Computed values

Task: estimate the RPBE//rev-vdW-DF2 result for Ru(C2H4)Cp(CO)2 adsorbed on Ru(10-15) (remark: the same calculation in rev-vdW-DF2 missed its lab check; some starts fell apart, so it may be short-lived).
Answer: E$_f$ (vs. Ru(s), CH$_4$(g), H$_2$O(g), H$_2$(g)) 10.86 eV